Relaxed structures from a DFT study of a vacancy of O next to interstitial H in BeO (P63mc)

They can include metastable forms, forms that only their symmetry keeps from distorting, and reference structures, such as a clean host or a free molecule. Many lattices were held, and may come from another functional. Learned potentials proposed many of the starting structures, and made any amorphous part.

A supercell with the defect (52 Be, 1 H and 51 O atoms, charge +1), relaxed in r2SCAN:
104
Lattice="2.6907 -9.321 0 -9.4176 2.3303 0 0 -4.6605 -8.7411" pbc="T T T"
Be -2.697 -12.443 -8.737
Be 0.007 -12.444 -8.737
Be -1.346 -10.235 -8.692
Be -6.726 -10.097 -8.738
Be -4.039 -10.098 -8.731
Be 1.348 -10.1 -8.732
Be -5.4 -7.765 -8.737
Be -2.81 -7.699 -8.692
Be 0.119 -7.698 -8.692
Be -6.712 -5.434 -8.737
Be -4.047 -5.426 -8.737
Be -1.344 -5.433 -8.732
Be -8.061 -3.091 -8.737
O 0.001 -12.426 -7.089
O -6.727 -10.098 -7.087
O -4.036 -10.098 -7.088
O -1.345 -10.095 -7.103
O 1.346 -10.097 -7.089
O -5.379 -7.769 -7.091
O -2.688 -7.769 -7.103
O -0.002 -7.769 -7.103
O -6.728 -5.439 -7.091
O -4.035 -5.438 -7.091
O -1.345 -5.436 -7.086
O -8.073 -3.108 -7.091
O -5.382 -3.106 -7.091
Be -6.724 -8.545 -6.555
Be -1.346 -8.544 -6.555
Be -5.381 -6.215 -6.551
Be -6.727 -3.885 -6.551
Be -4.039 -3.884 -6.555
Be -1.344 -3.881 -6.558
Be -8.073 -1.555 -6.555
Be -2.703 -10.88 -6.544
Be 0.011 -10.877 -6.548
Be -4.046 -8.552 -6.544
Be 1.356 -8.552 -6.544
Be -2.692 -6.203 -6.548
Be 0.001 -6.203 -6.549
O -0.001 -10.872 -4.906
O -6.726 -8.543 -4.904
O -4.035 -8.544 -4.904
O -1.346 -8.544 -4.913
O 1.344 -8.544 -4.905
O -5.382 -6.213 -4.904
O -2.691 -6.216 -4.906
O 0 -6.216 -4.906
O -6.728 -3.883 -4.904
O -4.038 -3.883 -4.905
O -1.346 -3.883 -4.895
O -8.071 -1.553 -4.904
O -5.381 -1.553 -4.904
Be -1.347 -10.095 -4.37
Be 1.347 -10.095 -4.37
Be -5.38 -7.764 -4.369
Be -2.692 -7.77 -4.37
Be 0.001 -7.77 -4.37
Be -1.346 -5.451 -4.396
Be -6.726 -5.436 -4.368
Be -4.04 -5.438 -4.371
Be -8.068 -3.108 -4.371
Be -5.384 -3.107 -4.369
Be -2.705 -3.1 -4.396
Be 0.014 -3.099 -4.397
Be -6.725 -0.776 -4.369
O 1.345 -10.099 -2.717
O -5.383 -7.77 -2.716
O -2.689 -7.765 -2.718
O -0.001 -7.764 -2.718
O -6.727 -5.438 -2.717
O -4.034 -5.437 -2.717
O -1.345 -5.431 -2.715
O -8.073 -3.107 -2.717
O -5.378 -3.108 -2.716
O -2.686 -3.11 -2.715
O -0.005 -3.11 -2.714
O -6.729 -0.778 -2.716
O -4.033 -0.778 -2.718
Be -1.345 -3.883 -2.407
Be -4.037 -8.545 -2.188
Be -1.345 -8.544 -2.188
Be 1.347 -8.542 -2.187
Be -5.384 -6.214 -2.187
Be -2.699 -6.217 -2.191
Be 0.008 -6.217 -2.191
Be -6.726 -3.886 -2.187
Be -4.043 -3.89 -2.191
Be -8.066 -1.56 -2.191
Be -5.381 -1.554 -2.188
Be -2.689 -1.545 -2.191
Be -0.002 -1.545 -2.191
O -1.344 -8.543 -0.532
O 1.346 -8.548 -0.532
O -5.378 -6.21 -0.532
O -2.683 -6.204 -0.533
O -0.008 -6.204 -0.532
O -6.731 -3.882 -0.532
O -4.025 -3.882 -0.533
H -1.346 -3.884 -0.509
O -8.085 -1.552 -0.533
O -5.381 -1.554 -0.533
O -2.685 -1.564 -0.533
O -0.006 -1.563 -0.532
O -6.728 0.777 -0.532

A supercell with the defect (52 Be, 1 H and 51 O atoms, charge +1), relaxed in HSE06:
104
Lattice="2.6907 -9.321 0 -9.4176 2.3303 0 0 -4.6605 -8.7411" pbc="T T T"
Be -2.697 -12.443 -8.737
Be 0.007 -12.444 -8.737
Be -1.346 -10.237 -8.69
Be -6.726 -10.097 -8.738
Be -4.04 -10.098 -8.731
Be 1.348 -10.1 -8.732
Be -5.399 -7.765 -8.737
Be -2.812 -7.698 -8.69
Be 0.121 -7.697 -8.69
Be -6.712 -5.435 -8.737
Be -4.047 -5.426 -8.737
Be -1.344 -5.433 -8.732
Be -8.061 -3.092 -8.737
O 0.001 -12.426 -7.089
O -6.727 -10.098 -7.087
O -4.035 -10.098 -7.088
O -1.345 -10.096 -7.101
O 1.346 -10.097 -7.088
O -5.379 -7.768 -7.091
O -2.689 -7.768 -7.101
O -0.001 -7.768 -7.101
O -6.728 -5.438 -7.091
O -4.035 -5.438 -7.092
O -1.345 -5.436 -7.086
O -8.073 -3.108 -7.091
O -5.382 -3.106 -7.091
Be -6.724 -8.544 -6.555
Be -1.346 -8.544 -6.554
Be -5.382 -6.215 -6.551
Be -6.727 -3.885 -6.551
Be -4.039 -3.884 -6.555
Be -1.344 -3.88 -6.557
Be -8.073 -1.555 -6.555
Be -2.702 -10.88 -6.544
Be 0.011 -10.877 -6.548
Be -4.046 -8.552 -6.544
Be 1.356 -8.551 -6.544
Be -2.692 -6.203 -6.548
Be 0.001 -6.203 -6.548
O -0.001 -10.872 -4.906
O -6.726 -8.543 -4.905
O -4.036 -8.544 -4.904
O -1.346 -8.544 -4.913
O 1.344 -8.544 -4.904
O -5.382 -6.214 -4.904
O -2.692 -6.216 -4.906
O 0 -6.216 -4.906
O -6.728 -3.883 -4.904
O -4.038 -3.884 -4.906
O -1.346 -3.883 -4.894
O -8.071 -1.554 -4.905
O -5.381 -1.553 -4.904
Be -1.347 -10.096 -4.37
Be 1.347 -10.095 -4.371
Be -5.38 -7.764 -4.369
Be -2.692 -7.77 -4.369
Be 0.001 -7.77 -4.369
Be -1.346 -5.452 -4.395
Be -6.726 -5.436 -4.369
Be -4.04 -5.438 -4.372
Be -8.068 -3.108 -4.371
Be -5.384 -3.108 -4.37
Be -2.705 -3.1 -4.396
Be 0.014 -3.099 -4.396
Be -6.725 -0.777 -4.369
O 1.345 -10.099 -2.717
O -5.383 -7.769 -2.716
O -2.689 -7.765 -2.718
O -0.001 -7.764 -2.718
O -6.727 -5.437 -2.717
O -4.034 -5.437 -2.717
O -1.345 -5.432 -2.717
O -8.073 -3.106 -2.717
O -5.378 -3.108 -2.716
O -2.687 -3.109 -2.717
O -0.004 -3.109 -2.716
O -6.729 -0.778 -2.716
O -4.033 -0.777 -2.718
Be -1.345 -3.883 -2.412
Be -4.037 -8.545 -2.188
Be -1.345 -8.544 -2.187
Be 1.347 -8.542 -2.187
Be -5.384 -6.214 -2.187
Be -2.699 -6.217 -2.192
Be 0.008 -6.217 -2.191
Be -6.726 -3.886 -2.187
Be -4.043 -3.89 -2.191
Be -8.065 -1.559 -2.191
Be -5.381 -1.554 -2.188
Be -2.689 -1.545 -2.191
Be -0.001 -1.545 -2.191
O -1.344 -8.543 -0.533
O 1.346 -8.548 -0.532
O -5.378 -6.21 -0.533
O -2.684 -6.205 -0.533
O -0.007 -6.206 -0.533
O -6.731 -3.882 -0.533
O -4.026 -3.882 -0.533
H -1.346 -3.884 -0.504
O -8.084 -1.552 -0.533
O -5.381 -1.554 -0.533
O -2.686 -1.564 -0.533
O -0.005 -1.562 -0.532
O -6.729 0.777 -0.533

A supercell with the defect (52 Be, 1 H and 51 O atoms, charge +1), relaxed in PBEsol:
104
Lattice="2.6907 -9.321 0 -9.4176 2.3303 0 0 -4.6605 -8.7411" pbc="T T T"
Be -2.697 -12.442 -8.737
Be 0.006 -12.441 -8.737
Be -1.346 -10.227 -8.695
Be -6.727 -10.097 -8.737
Be -4.041 -10.1 -8.731
Be 1.35 -10.101 -8.732
Be -5.397 -7.766 -8.737
Be -2.804 -7.702 -8.695
Be 0.113 -7.702 -8.695
Be -6.714 -5.435 -8.737
Be -4.046 -5.427 -8.737
Be -1.345 -5.431 -8.732
Be -8.063 -3.093 -8.737
O 0.001 -12.425 -7.089
O -6.727 -10.098 -7.087
O -4.036 -10.098 -7.089
O -1.345 -10.094 -7.102
O 1.347 -10.097 -7.089
O -5.378 -7.769 -7.092
O -2.687 -7.769 -7.102
O -0.004 -7.77 -7.102
O -6.728 -5.438 -7.092
O -4.034 -5.438 -7.092
O -1.345 -5.436 -7.086
O -8.074 -3.109 -7.092
O -5.382 -3.105 -7.092
Be -6.724 -8.545 -6.554
Be -1.346 -8.544 -6.552
Be -5.382 -6.215 -6.552
Be -6.727 -3.885 -6.552
Be -4.039 -3.884 -6.555
Be -1.344 -3.88 -6.555
Be -8.073 -1.555 -6.554
Be -2.702 -10.88 -6.545
Be 0.01 -10.876 -6.548
Be -4.045 -8.552 -6.545
Be 1.355 -8.551 -6.545
Be -2.691 -6.204 -6.548
Be 0 -6.204 -6.548
O -0.001 -10.872 -4.905
O -6.726 -8.543 -4.904
O -4.035 -8.544 -4.904
O -1.346 -8.544 -4.912
O 1.344 -8.544 -4.905
O -5.382 -6.214 -4.905
O -2.692 -6.217 -4.905
O 0 -6.216 -4.906
O -6.727 -3.883 -4.905
O -4.038 -3.884 -4.905
O -1.346 -3.883 -4.893
O -8.071 -1.554 -4.904
O -5.38 -1.553 -4.904
Be -1.347 -10.096 -4.368
Be 1.347 -10.095 -4.37
Be -5.38 -7.764 -4.369
Be -2.692 -7.77 -4.368
Be 0.001 -7.77 -4.369
Be -1.346 -5.45 -4.392
Be -6.726 -5.436 -4.369
Be -4.041 -5.438 -4.372
Be -8.069 -3.108 -4.371
Be -5.384 -3.107 -4.37
Be -2.704 -3.1 -4.392
Be 0.013 -3.099 -4.392
Be -6.725 -0.777 -4.369
O 1.345 -10.098 -2.718
O -5.383 -7.769 -2.717
O -2.689 -7.766 -2.718
O -0.001 -7.765 -2.718
O -6.727 -5.437 -2.718
O -4.035 -5.437 -2.718
O -1.345 -5.434 -2.713
O -8.072 -3.107 -2.718
O -5.378 -3.108 -2.717
O -2.688 -3.108 -2.713
O -0.002 -3.108 -2.713
O -6.728 -0.778 -2.717
O -4.033 -0.777 -2.718
Be -1.345 -3.883 -2.392
Be -4.037 -8.545 -2.188
Be -1.345 -8.544 -2.187
Be 1.347 -8.542 -2.187
Be -5.384 -6.214 -2.188
Be -2.7 -6.218 -2.191
Be 0.009 -6.218 -2.191
Be -6.725 -3.886 -2.188
Be -4.044 -3.89 -2.192
Be -8.064 -1.56 -2.192
Be -5.381 -1.554 -2.188
Be -2.689 -1.544 -2.191
Be -0.001 -1.544 -2.192
O -1.344 -8.542 -0.533
O 1.346 -8.546 -0.533
O -5.379 -6.211 -0.534
O -2.685 -6.204 -0.535
O -0.006 -6.203 -0.534
O -6.73 -3.883 -0.534
O -4.025 -3.884 -0.535
H -1.346 -3.884 -0.515
O -8.084 -1.554 -0.535
O -5.381 -1.555 -0.534
O -2.684 -1.563 -0.534
O -0.008 -1.562 -0.534
O -6.73 0.776 -0.534

A supercell with the defect (52 Be, 1 H and 51 O atoms, charge +1), relaxed in RPBE:
104
Lattice="2.6907 -9.321 0 -9.4176 2.3303 0 0 -4.6605 -8.7411" pbc="T T T"
Be -2.696 -12.44 -8.737
Be 0.005 -12.44 -8.737
Be -1.346 -10.217 -8.698
Be -6.726 -10.097 -8.738
Be -4.041 -10.1 -8.731
Be 1.35 -10.1 -8.732
Be -5.395 -7.766 -8.738
Be -2.795 -7.708 -8.698
Be 0.104 -7.707 -8.698
Be -6.715 -5.435 -8.738
Be -4.045 -5.428 -8.737
Be -1.345 -5.431 -8.732
Be -8.064 -3.095 -8.738
O 0 -12.424 -7.089
O -6.727 -10.098 -7.087
O -4.036 -10.099 -7.089
O -1.345 -10.091 -7.104
O 1.347 -10.097 -7.089
O -5.377 -7.769 -7.092
O -2.684 -7.771 -7.104
O -0.006 -7.771 -7.104
O -6.728 -5.438 -7.092
O -4.034 -5.438 -7.092
O -1.346 -5.435 -7.086
O -8.075 -3.109 -7.092
O -5.381 -3.105 -7.092
Be -6.723 -8.545 -6.554
Be -1.346 -8.544 -6.552
Be -5.382 -6.215 -6.552
Be -6.727 -3.885 -6.552
Be -4.038 -3.884 -6.555
Be -1.344 -3.88 -6.556
Be -8.074 -1.555 -6.554
Be -2.701 -10.879 -6.546
Be 0.01 -10.875 -6.549
Be -4.044 -8.552 -6.546
Be 1.355 -8.551 -6.547
Be -2.691 -6.205 -6.549
Be -0.001 -6.205 -6.549
O -0.002 -10.872 -4.905
O -6.726 -8.543 -4.903
O -4.035 -8.544 -4.905
O -1.346 -8.544 -4.911
O 1.343 -8.543 -4.906
O -5.382 -6.214 -4.905
O -2.691 -6.217 -4.905
O -0.001 -6.216 -4.906
O -6.727 -3.883 -4.905
O -4.037 -3.884 -4.905
O -1.346 -3.883 -4.893
O -8.072 -1.554 -4.903
O -5.38 -1.552 -4.905
Be -1.347 -10.096 -4.368
Be 1.347 -10.094 -4.371
Be -5.38 -7.764 -4.37
Be -2.692 -7.77 -4.368
Be 0.001 -7.77 -4.369
Be -6.726 -5.436 -4.37
Be -4.041 -5.439 -4.372
Be -1.346 -5.45 -4.391
Be -8.068 -3.108 -4.372
Be -5.384 -3.107 -4.37
Be -2.703 -3.101 -4.391
Be 0.012 -3.1 -4.391
Be -6.725 -0.776 -4.369
O 1.345 -10.098 -2.718
O -5.383 -7.77 -2.717
O -2.689 -7.765 -2.717
O -0.001 -7.764 -2.717
O -6.727 -5.437 -2.719
O -4.035 -5.438 -2.718
O -1.345 -5.432 -2.71
O -8.072 -3.107 -2.718
O -5.378 -3.108 -2.717
O -2.686 -3.109 -2.71
O -0.004 -3.109 -2.709
O -6.728 -0.778 -2.717
O -4.033 -0.777 -2.717
Be -1.345 -3.883 -2.386
Be -4.037 -8.545 -2.188
Be -1.345 -8.544 -2.187
Be 1.347 -8.541 -2.188
Be -5.385 -6.215 -2.188
Be -2.7 -6.217 -2.191
Be 0.009 -6.217 -2.191
Be -6.725 -3.886 -2.188
Be -4.043 -3.891 -2.192
Be -8.065 -1.56 -2.191
Be -5.381 -1.554 -2.188
Be -2.689 -1.544 -2.191
Be -0.002 -1.544 -2.191
O -1.344 -8.543 -0.533
O 1.345 -8.546 -0.533
O -5.38 -6.212 -0.534
O -2.683 -6.201 -0.535
O -0.007 -6.2 -0.534
O -6.729 -3.883 -0.533
O -4.021 -3.885 -0.535
H -1.346 -3.883 -0.51
O -8.088 -1.555 -0.535
O -5.381 -1.555 -0.534
O -2.682 -1.566 -0.534
O -0.01 -1.564 -0.534
O -6.729 0.777 -0.534
